Computed values

Task: estimate the PBEsol0 result for BaSrSn2Cl12 (R-3m).
Answer: calculated lowest direct bandgap 4.387 eV

Task: estimate the optPBE-vdW result for Br$_3$F (Cmc2$_1$) (at 2 GPa).
Answer: calculated lowest direct bandgap 1.438 eV

Q: What does AM05 give for HfSnO4 (Pmn21) (+1% uniaxial strain along [001])?
A: The calculated lowest direct bandgap is 2.342 eV.

Task: estimate the r2SCAN+D4 result for tetragonal CHN (I4mm) (at 2 GPa).
Answer: calculated lowest direct bandgap 6.558 eV

Task: estimate the evGW@r2SCAN result for SiBiSe$_3$ (R$\bar{3}$).
Answer: calculated lowest direct bandgap 1.750 eV

Task: estimate the HSEsol result for Cd$_2$SnZnO$_4$ (Imm2).
Answer: calculated lowest direct bandgap 1.811 eV

Measurements on unstrained Ca2SnO4 (Pbam) find a band gap of 5.05 eV.
Q: What does HSEsol give for Ca$_2$SnO$_4$ (Pbam) (+3% biaxial strain in the (010) plane)?
A: The calculated lowest direct bandgap is 4.175 eV.

Task: estimate the r2SCAN+D3(BJ) result for C$_{14}$H$_{24}$Si$_2$ (C2/m).
Answer: calculated lowest direct bandgap 4.930 eV

Task: estimate the LDA result for Pd$_2$TeSeO$_6$ (Cm) (+1% uniaxial strain along [010]).
Answer: calculated lowest direct bandgap 0.779 eV

Q: What does HSE06 give for C$_5$H$_{12}$Te$_4$ (I$\bar{4}$)?
A: The calculated lowest direct bandgap is 3.324 eV.

Task: estimate the r²SCAN result for NaLuAg$_2$Cl$_6$ (R3) (at 6 GPa).
Answer: calculated lowest direct bandgap 3.639 eV

Task: estimate the DD-PBE0 result for C8H8Br4 (P21/c) (at 1.5 GPa).
Answer: calculated lowest direct bandgap 5.551 eV

Q: What does HSE06 give for ordered Cd$_{0.75}$Zn$_{0.25}$S$_{0.25}$Se$_{0.75}$ (P3m1) (+1.5% uniaxial strain along [1-100], other dimensions held)?
A: The calculated lowest direct bandgap is 1.527 eV, the energy difference ΔE with respect to the unstrained lattice is 1.037 meV atom⁻¹ and the stress along the uniaxial loading direction (positive for tension) is 1.086 GPa.

Task: estimate the PBEsol result for ordered Mg$_{0.4}$Cd$_{0.2}$Zn$_{0.4}$Se (I$\bar{4}$m2) (+2.4% uniaxial strain along [100]).
Answer: calculated lowest direct bandgap 1.408 eV

Q: What does r²SCAN give for a sheet of CdBr2?
A: The calculated lowest direct bandgap is 3.942 eV.

Task: estimate the TASK result for C$_4$H$_8$N$_{12}$S$_6$ (P2$_1$/c).
Answer: calculated lowest direct bandgap 0.652 eV

Task: estimate the HSEsol result for Sc3InAlN5 (R3m) (at 6 GPa).
Answer: calculated lowest direct bandgap 2.749 eV

Q: What does mBEEF give for SnPt$_2$S$_4$Se$_2$ (P3m1) (-0.75% biaxial strain in the (0001) plane)?
A: The calculated lowest direct bandgap is 1.382 eV.

Task: estimate the HSE06 result for TlVF$_6$ (R$\bar{3}$) (on the lattice of TlCrF6) (remark: doubtful).
Answer: calculated lowest direct bandgap 3.085 eV, VRH shear modulus G 10.52 GPa, Hill Young's modulus E$_H$ 28.72 GPa, C11 54.07 GPa, C12 25.06 GPa and C13 22.98 GPa

Q: What does optB88-vdW give for CdAlCl$_5$ (Immm)?
A: The calculated lowest direct bandgap is 1.341 eV.

Q: What does PBEsol give for Hg$_3$Be$_2$S$_5$ (R3m) (-2% uniaxial strain along [0001])?
A: The calculated lowest direct bandgap is 0.261 eV.

Q: What does r2SCAN+rVV10 give for ilmenite-type CaSnO$_3$ (+2.25% shear strain between [1-100] and [11-20])?
A: The calculated lowest direct bandgap is 4.028 eV.

Q: What does r2SCAN+D3(BJ)-ATM give for Ba$_2$GaNbO$_6$ (P4/mmm) (-2.4% uniaxial strain along [100], other dimensions held)?
A: The calculated lowest direct bandgap is 1.488 eV.

As measured, Bi2Se3 (R-3m) has a band gap of 0.3 eV (298 K).
Q: What does PBEsol give for Bi2Se3 (P-421c)?
A: The calculated lowest direct bandgap is 0.556 eV.

Q: What does HSE06+D3(BJ) give for C$_{10}$H$_{12}$N$_2$ (Cc)?
A: The calculated lowest direct bandgap is 3.930 eV.

Task: estimate the HSE06 result for ordered Ta$_{1.5}$Nb$_{0.5}$O$_5$ (Cm) (at 4 GPa).
Answer: calculated lowest direct bandgap 3.358 eV

When LiNbO3 (R3c) is measured, the smallest direct gap is 3.9 eV (single crystal, 298 K, direct transition).
Task: estimate the RS-DDH result for LiNbO$_3$ (C2/m).
Answer: calculated lowest direct bandgap 5.104 eV

Task: estimate the GW (G0W0@r2SCAN) result for CH4N2Se (P4/nmm).
Answer: calculated lowest direct bandgap 6.466 eV

Experimentally, unstrained Nb2O5 (orthorhombic, Pbam) has a band gap of 3.5 eV.
Q: What does HSE06 give for Nb$_2$O$_5$ (C2/m) (+4.5% shear strain between [001] and [010])?
A: The calculated lowest direct bandgap is 4.242 eV, the energy difference ΔE with respect to the unstrained lattice is 2.406 meV atom⁻¹ and the shear stress τ is 0.977 GPa.

Q: What does LDA give for K$_3$Ag$_3$SbAs (R3m) (at 6 GPa)?
A: The calculated lowest direct bandgap is 0.772 eV.

Task: estimate the HSE06 result for BaAl$_2$Ga$_2$O$_7$ (P6$_3$/m) (at 3 GPa).
Answer: calculated lowest direct bandgap 5.958 eV and directional harmonic mean hole mass ⟨1/m$_h$*⟩⁻¹ 2.142 mₑ

Q: What does HSE06+D3 give for C$_8$H$_6$N$_2$S$_6$ (P2$_1$/c) (at 2 GPa)?
A: The calculated lowest direct bandgap is 1.188 eV.